{"formula": "C19H17BrO2", "sg": "P21", "xc": "r2SCAN+rVV10", "electron mass (along b) [m_e]": 2.0, "electron mass (at 3° from c) [m_e]": 14, "electron mass (at 3° from the normal to the bc plane) [m_e]": 22}
{"formula": "C10H7N3S2", "sg": "P21/m", "xc": "r2SCAN+rVV10", "electron mass (along a) [m_e]": 1.4, "electron mass (along b) [m_e]": 6.7, "electron mass (normal to the ab plane) [m_e]": 15}
{"formula": "RbTlMgCl6", "sg": "P312", "xc": "r2SCAN+rVV10", "electron mass (in the ab plane) [m_e]": 1.1, "electron mass (along c) [m_e]": 1.4}
{"formula": "Sr2MnCl6", "sg": "P21/c", "xc": "r2SCAN+U+rVV10", "electron mass (along b) [m_e]": 2.9, "electron mass (along a) [m_e]": 3.4, "electron mass (normal to the ab plane) [m_e]": 25}
{"formula": "Ba6Cu3N5", "sg": "P42mc", "xc": "r²SCAN", "electron mass (in the ab plane) [m_e]": 0.87, "electron mass (along c) [m_e]": 0.69}
{"formula": "In2(CN2)3", "sg": "R-3c", "xc": "r²SCAN", "electron mass (in the ab plane) [m_e]": 1.4, "electron mass (along c) [m_e]": 0.45}
{"formula": "Rb2Li2HfS4", "sg": "C2/m", "xc": "r²SCAN", "electron mass (along b) [m_e]": 0.26, "electron mass (along c) [m_e]": 0.91}
{"formula": "KNaYF5", "sg": "C2/c", "xc": "r²SCAN", "electron mass (at 16° from c) [m_e]": 0.61, "electron mass (along b) [m_e]": 0.64, "electron mass (at 16° from the normal to the bc plane) [m_e]": 0.66}